Calculated properties

Q: What does HSE give for interstitial H near the interface of amorphous HfO2 on amorphous SiO2 (0.1 Å into the amorphous HfO2 from interface 1, bonded to 1 O at charge +1, bonded to 1 Si at charge -1) (remark: one site in one model)?
A: The integrated spin density in charge state -1 is 0.00 μ_B, the nearest-neighbour distance of the H atom (H–Si), q = -1 is 1.458 Å and the IAO charge of the H atom, charge state -1 is -0.17 e.